First-principles data

[DFT-r2SCAN] Nb6Mn7 (space group No. 166), (10-11) facet, 4.1 Å slab: surface energy γ = 3.0 J/m2
[PET-MAD-S 1.6 (machine-learned potential)] Po (space group Pm-3m), (111) surface, 11.4 Å film: surface energy γ = 0.4 J/m2
[PBEsol+SOC] Y2V2O7 (space group No. 12), (110) facet, 5.3 Å slab (remark: doubtful: it includes the strain energy of another functional's geometry): surface energy γ = 1.1 J/m2
[SevenNet-0 (machine-learned potential)] ordered AgTe0.5S1.5 (space group No. 9), (010) facet, 11.4 Å slab: surface energy γ = 0.1 J/m2
[PET-MAD-S 1.6 (machine-learned potential)] Au2ZnAl2 (space group Pmmn), (100) surface, 10.7 Å film: surface energy γ = 1.0 J/m2
[DFT-PBEsol] Zr2Al3 (space group No. 43), (100) facet, 4.8 Å slab: surface energy γ = 1.9 J/m2
[MACE-MPA-0 (machine-learned potential)] YNi4As2 (space group No. 136), (001) facet, 5.6 Å slab: surface energy γ = 1.5 J/m2
[r2SCAN+SOC] rock-salt YS, (001) facet, 16.4 Å slab (remark: doubtful: it includes the strain energy of another functional's geometry): surface energy γ = 0.7 J/m2
[DFT-PBEsol] TaIrSi (space group No. 62), (110) facet, 9.7 Å slab: surface energy γ = 3.0 J/m2
[DFT-HSE06] Au3Ag8 (space group No. 12), (100) facet, 4.4 Å slab (remark: doubtful: it includes the strain energy of another functional's geometry): surface energy γ = 1.0 J/m2
[DFT-HSE06] B19 WIr, (110) facet, 5.9 Å slab (remark: doubtful: it includes the strain energy of another functional's geometry): surface energy γ = 3.7 J/m2
[PBEsol+SOC] RhCo4Ga5 (space group No. 123), (110) facet, 4.1 Å slab: surface energy γ = 1.8 J/m2
[DFT-PBEsol] Pd3Cu2In (space group No. 65), (010) facet, 6.2 Å slab: surface energy γ = 1.4 J/m2
[SevenNet-l3i5 (machine-learned potential)] Heusler TaNi2Ga, (110) facet, 8.4 Å slab: surface energy γ = 1.4 J/m2
[SCAN+rVV10] AuAg2S2 (space group I4/mmm), (101) surface, 7.2 Å film (remark: doubtful: it includes the strain energy of another functional's geometry): surface energy γ = 0.5 J/m2
[DFT-r2SCAN] BiInSe3 (space group No. 62), (010) facet, 8.2 Å slab: surface energy γ = 0.3 J/m2
[DFT-r2SCAN] NbPt2Pd6 (space group No. 12), (100) facet, 11.1 Å slab: surface energy γ = 1.8 J/m2
[DFT-PBEsol] ScNiCu (space group No. 107), (110) facet, 4.5 Å slab: surface energy γ = 1.3 J/m2
[DFT-HSE06] LiInS2 (space group No. 33), (100) facet, 6.9 Å slab: surface energy γ = 0.5 J/m2
[DFT-PBEsol] VWGe4 (space group No. 123), (110) facet, 4.6 Å slab: surface energy γ = 1.7 J/m2
[BEEF-vdW] AgCuSn (space group No. 139), (100) facet, 8.2 Å slab (remark: doubtful: it includes the strain energy of another functional's geometry): surface energy γ = 0.7 J/m2
[DFT-HSE06] antiperovskite Sr3GeO (space group No. 62), (001) facet, 14.1 Å slab (remark: doubtful: it includes the strain energy of another functional's geometry): surface energy γ = 0.6 J/m2
[DFT-HSE06] BaLa2Se3 (space group No. 164), (10-10) facet, 3.8 Å slab (remark: doubtful: it includes the strain energy of another functional's geometry): surface energy γ = 1.0 J/m2
[DFT-r2SCAN] CaNi2In2 (space group No. 12), (010) facet, 7.9 Å slab: surface energy γ = 1.1 J/m2